Computed values

Formula	Case	Theory	Remark	Infrared band strength per cell for out-of-plane polarisation [km/mol]
H–Si(111) (one Si–H bond per surface Si)	band of the Si-H stretch of SiH bonded to three Si (the higher in wavenumber of 2 such; 3 modes per cell) at the reacting site after the step Si-H* + SiMe3(NMe2) → Si-SiMe3* + HNMe2, computational cell 1.2 nm² in area	rev-vdW-DF2	not checked against measurements; the product may have lower forms	27
amorphous SiO₂ with a surface OH density of 4.1 nm⁻²	band of the torsion of OH bonded to Si (one mode per cell) at the reacting site before the step O-H* + O-Hf(C5H5)(NMe2)2* → (O)2Hf(C5H5)(NMe2)* + HNMe2 (earlier: HfCp(NMe2)3 binds at O-H and loses NMe2 as HNMe2), computational cell 1.5 nm² in area	r²SCAN+rVV10	not checked against measurements; one small patch, and a learned potential made the glass	1.0
(0001)-oriented β-Si₃N₄ with 6.0 NH₂ and 6.0 NH surface species per nm²	band of the antisymmetric N-H stretch of NH2 bonded to Si (2 modes per cell) at the reacting site after the step N-H* + Hf(NEtMe)4 → N-Hf(NEtMe)3* + HNEtMe, computational cell 1.5 nm² in area	PBEsol	not checked against measurements; the product may have lower forms	1.1